Computed values

DFT (LDA) predicts that a Cu-for-Ni substitution ($\mathrm{Cu_{Ni}}$) in CaF2-type NiSi$_{2}$ (sublattice concentration 1/8) has a substitution energy of 1.88 eV. DFT-PBEsol predicts that Zn substituting for In in InPS4 (I-4) (1 in 5) has a lattice constant a of 5.565 Å, a lattice constant c of 9.038 Å, a mean distance from the doped site to its 4 nearest neighbours of 2.338 Å and a change in volume per atom of -2.119 %. PET-OMat-S (machine-learned potential) gives a neutral Zr-site vacancy ($\mathrm{V_{Zr}}$) (site 2 of 3) in Zr$_{4}$CN$_{3}$ (P4/mmm) (+2.4% biaxial (001) strain, 32-atom supercell, elemental reference states) a defect formation energy of 4.44 eV. HSE03 gives the titanium tin oxide TiSnO$_{4}$ (I$\bar{4}$m2) a calculated band gap of 3.78 eV.